Calculated properties

Crystal & System & Functional & Remark & Result \\
\hline
adsorbate-free Cu (111) facet & C atom (bonded to 3 H and C; one of 3 alike) of intact adsorbed tBuNHNH2, coverage 1.14 per nm² & RPBE ΔSCF on r²SCAN+rVV10 geometries & not checked against measurements; the hole is probably overscreened in this small cell & core-level C 1s binding-energy shift (relative to C bonded to 3 H and C in gaseous tBuNHNH2, a mean over 3 such atoms, after adding the adsorbate-free surface's work function) -0.05 eV \\
F-terminated m-HfO$_2$($\bar{1}$11) (18.3 F nm⁻²) & C atom (bonded to 3 H and C; C-C 1.52 Å) of intact adsorbed AlEt3, coverage 0.76 per nm² & r²SCAN ΔSCF on r²SCAN+rVV10 geometries & not checked against measurements; the surface is metastable, as it has a lower form; partly dissociated, with a bond stretched by over 18%; a bond of the surface opens & core-level C 1s binding-energy shift (relative to C bonded to 3 H and C in gaseous AlEt3) 0.33 eV; initial-state part of the C 1s shift (relative to C bonded to 3 H and C in gaseous AlEt3) 1.51 eV; final-state (screening) part of the C 1s shift (relative to C bonded to 3 H and C in gaseous AlEt3) -1.18 eV \\